Simulation summary

Yb2Ba3O5Cl2 (space group I4/mmm)
functional: DFT-r2SCAN
density: 6.39 g/cm^3

CrHoBr6 (space group C2)
functional: r²SCAN+U+rVV10
effective mass of electrons: 3.10 m₀

Sr2TiO4 (space group P21/c)
functional: DFT-r2SCAN
average Bader charge of Sr: 1.62 e
average Bader charge of Ti: 2.15 e
average Bader charge of O: -1.34 e

Al3CsS5 (space group P21/c)
functional: r²SCAN+rVV10
electric field gradient Vzz at Cs: 4.77 ×10²¹ V/m²
EFG asymmetry parameter η at the Cs site: 0.63
absolute value of the nuclear quadrupole coupling constant of cesium: 0.396 MHz
highest pure quadrupole resonance frequency of cesium: 0.081 MHz

SnAg2Se3 (space group Fdd2)
functional: r²SCAN+rVV10
⟨V_Bader⟩(Ag): 21.7 Å^3
⟨V_Bader⟩(Sn): 21.2 Å^3
⟨V_Bader⟩(Se): 31.0 Å^3

Ca2GaGe (space group Amm2)
functional: DFT-r2SCAN
calculated band-gap energy: 0.00 eV

C9H7ClN2 (space group P-1)
functional: r²SCAN+rVV10
electron effective mass at 6° from [1−1−1]: 1.8 m₀
effective mass of electrons at an angle of 15° to the crystallographic a axis: 20 m₀
electron effective mass at 22° from [01−1]: 36 m₀

alpha-platinic iodide
functional: r²SCAN+rVV10
E_form: -0.17 eV/atom
lab value: PtI4 (phase not stated): formation enthalpy -72.8 kJ/mol (298 K)

AlIr2La2 (space group C2/c)
functional: DFT-r2SCAN
absolute value of the nuclear quadrupole coupling constant of aluminum: 7.53 MHz
highest pure quadrupole resonance frequency of aluminum: 2.18 MHz

silver metagermanate (Ag2GeO3) (space group P212121)
functional: r²SCAN shifted to the HSE06 gap
refractive index na at 589 nm: 2.27
refractive index along the b axis at 589 nm: 2.26
index of refraction along c at a wavelength of 589 nm: 2.29

Fe20Ta3B6 (space group Fm-3m)
functional: DFT-r2SCAN
net spin moment: 1.48 Bohr magnetons per atom

TiRhSi (space group P21/m)
functional: DFT-r2SCAN
unscreened free-carrier plasma energy ħω_p: 2.69 eV
minimum unscreened ħω_p over polarizations: 1.41 eV
lowest plasmon energy: 20.37 eV
solar-weighted absorptance of an optically thick sample: 43 %
VLT (10 nm film): 18 %
width of the hyperbolic frequency range: 0.00 eV

C22H30MgO10 (space group P-1)
functional: r²SCAN + SOC
band gap Eg including spin-orbit coupling (r2SCAN): 3.44 eV

MgNiFeO9P2 (space group Pnma)
functional: r²SCAN+U
hole effective mass along b: 1.5 m₀
a-axis hole effective mass: 13 m₀

SnZn2Na4Ge (space group Amm2)
functional: DFT-r2SCAN
average Bader charge of Na: 0.79 e
average Bader charge of Zn: -0.24 e
average Bader charge of Sn: -1.36 e
average Bader charge of Ge: -1.33 e

RhMnCsCl6 (space group P312)
functional: r²SCAN+U+rVV10
average volume per atom: 29.8 Å³/atom

HSeF (space group P1)
functional: r²SCAN+rVV10
wavelength of the dip in reflectivity: 480 nm
reflectivity at the dip wavelength: 26 %

SnMnTl2Te4 (space group I-42m), Sn-119 Moessbauer spectrometry
functional: r²SCAN+rVV10
tin isomer shift referenced to SnO2 or CaSnO3: 1.89 mm/s
Sn Mössbauer ΔEQ: 0.00 mm/s
electric field gradient Vzz at Sn: 0.04 ×10²¹ V/m²
EFG asymmetry parameter η at the Sn site: 0.00

ZnMg6Sr2 (space group C2/m)
functional: DFT-r2SCAN
dNN(Mg–Zn): 2.74 angstrom
NN Mg–Mg separation: 2.98 angstrom
dNN(Sr–Mg): 3.50 angstrom

NaRb2Cs3As2 (space group P3m1)
functional: r²SCAN+rVV10
density of states effective mass for electrons: 0.17 m₀
effective conduction band density of states (300 K): 1.8e+18 cm^-3
energy of the next conduction band above the lowest one: 1.89 eV
hole effective mass: 3.3 m₀
density-of-states mass md* for holes: 5.8 m₀
valence band effective density of states Nv at 300 K: 3.5e+20 cm^-3

cerium monotelluride (CeTe) (space group Fm-3m)
functional: r²SCAN+rVV10
abs. cross section per particle volume (small sphere in water, 400–700 nm): 24 μm²/μm³
abs. cross section per particle volume (small sphere in water, 700–1350 nm): 15 μm²/μm³

cubic double perovskite OsCaBa2O6
functional: DFT-r2SCAN
Ba 5d PDOS at EF (states/eV/Ba atom): 0.11
Ca 3d PDOS at EF (states/eV/Ca atom): 0.043
Os 5d PDOS at EF (states/eV/Os atom): 2.34
O 2p PDOS at EF (states/eV/O atom): 0.41

AlTi3C (space group Cmcm)
functional: DFT-r2SCAN
⟨V_Bader⟩(Ti): 11.5 Å^3
⟨V_Bader⟩(Al): 23.4 Å^3
⟨V_Bader⟩(C): 13.7 Å^3

La2Ru2Al (space group Immm)
functional: DFT-r2SCAN
DOS at EF: 0.55 per eV per atom

C14H26Cl4Hg2N2O4P2S2 (space group P-1)
functional: r²SCAN+rVV10
electric field gradient Vzz at N: -8.39 ×10²¹ V/m²
EFG asymmetry parameter η at the N site: 0.32
absolute value of the nuclear quadrupole coupling constant of nitrogen: 4.15 MHz
highest pure quadrupole resonance frequency of nitrogen: 3.44 MHz
electric field gradient Vzz at P: -2.16 ×10²¹ V/m²
EFG asymmetry parameter η at the P site: 0.38

strontium cobaltate (SrCoO3) (space group C2221)
functional: r²SCAN+U
AFM–PM transition temperature TN: 34 K
magnetic transition temperature from mean-field theory (MFT): 56 K
θCW: 30 K
total magnon bandwidth W_mag: 54 meV
spin-wave velocity along the fastest direction: 4.3 km/s

Ba2NpZrO6 (space group C2/m)
functional: DFT-r2SCAN
E_form: -3.50 eV/atom

Ga2GeTe (space group I-42d)
functional: r²SCAN+rVV10
average volume per atom: 26.2 Å³/atom

SnMgSr2O5 (space group Cmc21)
functional: DFT-r2SCAN
energy separation between the two highest valence bands: 0.07 eV

InZnPtZr (space group F-43m)
functional: DFT-r2SCAN
dNN(Pt–In): 2.85 angstrom
dNN(Zr–Pt): 2.85 angstrom
dNN(Zr–Zn): 2.85 angstrom

WZn2AgO6 (space group C2/m)
functional: DFT-r2SCAN
linear pressure coefficient of Eg: 0.6 meV/GPa
calculated band gap volume deformation potential: -0.07 eV
calculated dE_g^dir/d ln V: -0.45 eV
normalized volume derivative of the magnetic moment, (V/M)(dM/dV): 0.36
inverse volume compressibility: 112 GPa

disodium phosphonate (Na2HPO3) (space group P21/c)
functional: DFT-r2SCAN
energy separation between the two highest valence bands: 0.00 eV